First-principles data

In-Zn-O in the amorphous phase (In:Zn at. ratio 1:2), O atom (neighbours Zn at 1.93 Å (which has 4 O), Zn at 1.96 Å (4 O), In at 2.17 Å (6 O), In at 2.35 Å (6 O)), pristine, quenched model 3; HSE06 ΔSCF on r2SCAN geometries (remark: not checked against measurements; a learned potential made the glass); core-level O 1s binding-energy shift (relative to its element's mean in the defect-free film) -0.17 eV
amorphous Ga-Zn oxide (Ga:Zn = 1:2), O atom (neighbours Ga at 1.93 Å (which has 3 O), Zn at 1.94 Å (4 O), Zn at 1.99 Å (4 O), Zn at 2.04 Å (3 O); 2.41 Å from the defect) at an O vacancy holding two H (charge 0; as two H on metals; the missing O was bonded to 1 Ga and 3 Zn; nearest metals Ga at 1.7 Å, Zn at 2.2 Å, Zn at 2.4 Å, Zn at 2.5 Å and Zn at 3.3 Å); r2SCAN ΔSCF (remark: not checked against measurements; a learned potential made the glass; includes a lasting rearrangement of the glass); core-level O 1s binding-energy shift (relative to its element's mean in the defect-free film) 0.25 eV
Ga-Zn-O in the amorphous phase (Ga:Zn at. ratio 1:5), O atom (neighbours Zn at 1.94 Å (which has 4 O), Zn at 1.95 Å (4 O), Zn at 1.97 Å (4 O), Zn at 2.09 Å (4 O); 2.63 Å from the defect) at interstitial H (charge -1; as H on metal; nearest metals Zn at 1.8 Å, Zn at 1.8 Å, Zn at 2.6 Å, Zn at 2.8 Å and Zn at 2.8 Å); HSE06 ΔSCF on r2SCAN geometries (remark: not checked against measurements; a learned potential made the glass; usually not the lowest form at this charge; without the cell's charged background, about 0.2 eV higher per unit of positive charge); core-level O 1s binding-energy shift (relative to its element's mean in the defect-free film) -0.84 eV
bare Si0.5Ge0.5(100), with buckled dimers (p(2×2)), O atom (bonded to O, and to Si of the surface) of intact adsorbed O3, coverage 0.82 per nm²; PBEsol ΔSCF on r2SCAN+rVV10 geometries (remark: not checked against measurements; one random arrangement of the alloy; at best metastable, as a reacted form is lower; less sure, as electrons probably drifted into a level that the hole pulls down); core-level O 1s binding-energy shift (relative to O bonded to O in gaseous O3) -5.71 eV
fluorine-terminated m-HfO$_{2}$(001) with a bridging F density of 7.6 nm⁻², O atom (bonded to C) of intact adsorbed CO2, surface concentration Γ = 0.95 nm⁻²; r2SCAN ΔSCF on r2SCAN+rVV10 geometries (remark: not checked against measurements; one of several forms of this termination; the surface is metastable, as it has a lower form; less sure, as electrons probably drifted into a level that the hole pulls down); core-level O 1s binding-energy shift (relative to O bonded to C in gaseous CO2) -0.40 eV; final-state (screening) part of the O 1s shift (relative to O bonded to C in gaseous CO2) -1.52 eV
hexagonal lanthanum sesquioxide, complex formed by a zirconium dopant on a lanthanum site and hydrogen in an interstitial position, charge -2, atom: O with 5 La at 2.47 to 2.80 Å, 3.4 Å from the defect; r2SCAN ΔSCF (remark: such values missed their lab check); core-level O 1s binding-energy shift (relative to the same site in the perfect crystal) -0.39 eV; core-level O 1s binding-energy shift (relative to the mean over O's sites in the perfect crystal) -0.65 eV; initial-state part of the O 1s shift (relative to the same site in the perfect crystal) -0.37 eV; final-state (screening) part of the O 1s shift (relative to the same site in the perfect crystal) -0.02 eV
Al$_{2}$O$_{3}$ on (0001) Al$_{0.25}$Ga$_{0.75}$N, O atom (bonded to 3 Al at 1.82 to 1.85 Å; 1.5 Å from the defect's centre; 3.7 Å into the amorphous Al2O3 from the interface at the Ga face (0001) of Al0.25Ga0.75N) at an O vacancy (charge +2; 2.7 Å into the amorphous Al2O3 from the interface at the Ga face (0001) of Al0.25Ga0.75N) in a stack; r2SCAN ΔSCF on HSE06 geometries (remark: atoms' shifts narrowly missed their lab check; one small model of the interface; the glass has partly ordered); core-level O 1s binding-energy shift (relative to the same atom without the defect) 2.67 eV
monoclinic HfO$_{2}$(001)/amorphous SiO$_{2}$ stack, O atom (bonded to 3 Si at 1.77 to 1.88 Å; 2.2 Å from the defect's centre; 2.6 Å into the amorphous SiO2 from the interface) at an O vacancy (charge +2; 4.6 Å into the amorphous SiO2 from the interface) in a stack; PBEsol ΔSCF on HSE06 geometries (remark: atoms' shifts narrowly missed their lab check; one small model of the interface); core-level O 1s binding-energy shift (relative to the same atom without the defect) 2.96 eV; initial-state part of the O 1s shift (relative to the same atom without the defect) 3.36 eV; final-state (screening) part of the O 1s shift (relative to the same atom without the defect) -0.40 eV
pristine Cu(110), O atom (in OH; bonded to H, and to 2 Cu of the surface) of the adsorbed product of the step H2O → OH* + H* (H2O dissociates at a bond to H), surface concentration Γ = 0.93 nm⁻²; r2SCAN ΔSCF on r2SCAN+rVV10 geometries (remark: not checked against measurements; the product may have lower forms); core-level O 1s binding-energy shift (relative to O bonded to 2 H in gaseous H2O, after adding the adsorbate-free surface's work function) -4.97 eV; initial-state part of the O 1s shift (relative to O bonded to 2 H in gaseous H2O, after adding the adsorbate-free surface's work function) -0.10 eV; final-state (screening) part of the O 1s shift (relative to O bonded to 2 H in gaseous H2O, after adding the adsorbate-free surface's work function) -4.87 eV
amorphous In-Ga-Zn-O (In:Ga:Zn = 3:2:1), O atom (neighbours Ga at 1.85 Å (which has 4 O), Zn at 1.95 Å (4 O), In at 2.14 Å (6 O); 2.57 Å from the defect) at interstitial H (charge -1; as H on metal; nearest metals In at 1.8 Å, Ga at 2.0 Å, Zn at 2.0 Å, Ga at 2.8 Å and Ga at 3.1 Å); LAK ΔSCF on r2SCAN geometries (remark: not checked against measurements; a learned potential made the glass; usually not the lowest form at this charge; without the cell's charged background, about 0.2 eV higher per unit of positive charge); core-level O 1s binding-energy shift (relative to its element's mean in the defect-free film) -0.37 eV
SiO$_{2}$/4H-SiC(11$\bar{2}$0), O atom (bonded to 1 H at 0.98 Å and 1 Si at 1.64 Å with an angle of 112°; bonded to the added H; 1.5 Å into the amorphous SiO2 from the interface) at an O vacancy with added H (charge -1; 0.8 Å into the amorphous SiO2 from the interface) in a stack; PBEsol ΔSCF on HSE06 geometries (remark: atoms' shifts narrowly missed their lab check; one small model of the interface; its carriers may lie in a trap of the stack's own; the passivant doesn't stay bonded at the defect); core-level O 1s binding-energy shift (relative to the same atom without the defect) -1.37 eV; initial-state part of the O 1s shift (relative to the same atom without the defect) -1.69 eV; final-state (screening) part of the O 1s shift (relative to the same atom without the defect) 0.32 eV
SiO$_{2}$ film on the Si(001) substrate, O atom (bonded to 2 Si at 1.60 to 1.62 Å with an angle of 163°; 2.7 Å from the defect's centre; 3.8 Å into the amorphous SiO2 from the interface) at a Si dangling bond (backed by three O) with added CH3 (charge 0; 2.8 Å into the amorphous SiO2 from the interface) in a stack; PBEsol ΔSCF on HSE06 geometries (remark: atoms' shifts narrowly missed their lab check; one small model of the interface); core-level O 1s binding-energy shift (relative to the mean line inside the amorphous SiO2 without the defect) -0.35 eV; initial-state part of the O 1s shift (relative to the mean line inside the amorphous SiO2 without the defect) -0.20 eV; final-state (screening) part of the O 1s shift (relative to the mean line inside the amorphous SiO2 without the defect) -0.15 eV
Ga-Zn-O in the amorphous phase (Ga:Zn at. ratio 1:1), O atom (neighbours Ga at 1.90 Å (which has 4 O), Zn at 2.01 Å (4 O), Zn at 2.06 Å (4 O), Zn at 2.12 Å (4 O)), pristine, quenched model 8; HSE06 ΔSCF on r2SCAN geometries (remark: not checked against measurements; a learned potential made the glass); core-level O 1s binding-energy shift (relative to its element's mean in the defect-free film) 0.31 eV
In-Zn-O in the amorphous phase (In:Zn at. ratio 2:1), O atom (of a hydroxyl; neighbours In at 2.17 Å (which has 6 O), In at 2.20 Å (6 O); H at 0.972 Å; 0.97 Å from the defect) at interstitial H (charge -1; as a hydroxyl; nearest metals In at 2.4 Å, In at 2.6 Å, Zn at 2.7 Å, Zn at 2.7 Å and In at 2.8 Å); LAK ΔSCF on r2SCAN geometries (remark: a learned potential made the glass; it may ionize in a larger cell; metals trap two of the electrons, and in HSE06 such forms are almost never as stable as charge +1; without the cell's charged background, about 0.2 eV higher per unit of positive charge); core-level O 1s binding-energy shift (relative to its element's mean in the defect-free film) 1.43 eV
nitrided SiO2 on Si0.75Ge0.25(110) strained to Si, O atom (bonded to 2 Si at 1.61 to 1.64 Å with an angle of 159°; 3.1 Å from the defect's centre; 0.7 Å into the amorphous SiO2 from the interface) at a Si dangling bond (backed by two Si and one Ge) (charge 0; spin moment 1 μB; 0.7 Å into the Si0.75Ge0.25 from the interface) in a stack; HSE06 ΔSCF (remark: atoms' shifts narrowly missed their lab check; one small model of the interface; the mean of any spin-split line); core-level O 1s binding-energy shift (relative to the same atom without the defect) -0.01 eV
amorphous HfO$_{2}$ film on a monolayer of WSe$_{2}$, O atom (bonded to 2 Hf at 1.97 to 1.98 Å with an angle of 106°; 3.4 Å from the defect's centre; 1.9 Å into the amorphous HfO2 from the interface) at an O vacancy with added F (charge +1; 0.5 Å into the amorphous HfO2 from the interface) in a stack; HSE06 ΔSCF on HSE06+D3(BJ) geometries (remark: atoms' shifts narrowly missed their lab check; one small model of the interface; includes a wider rearrangement of the stack; atoms move off their sites); core-level O 1s binding-energy shift (relative to the mean line inside the amorphous HfO2 without the defect) -0.84 eV